| Formula | Symmetry | Functional | Result |
|---|---|---|---|
| Ba$_{2}$CdTe | Fm$\bar{3}$m, cubic | r²SCAN+rVV10, for the best-conducting or the mean polarisation | lowest plasmon energy (best-conducting or mean polarization) 2.03 eV |
| Li$_{2}$CuAlP$_{2}$ | I$\bar{4}$2d, tetragonal | hybrid DFT (HSE06) | calculated direct band gap 1.56 eV |